First-principles data

gas-phase electron-impact dissociative ionization ZnCl(NiPr2) + e⁻ → Cl⁺ + Zn(NiPr2) + 2e⁻ by r2SCAN-D4//ωB97X-D3(BJ) (remark: not checked against measurements) → thermochemical threshold energy at 0 K 17.67 eV